tetragonal Rb2GeCl4Br2 (No. 139), chlorine-site selenium (Se_Cl), 1 out of 16 / r²SCAN / substitution energy 2.45 eV
monoclinic TiScLa2O6(010) surface (No. 14), film 11.3 angstroms in thickness / WC / ionization potential 2.51 eV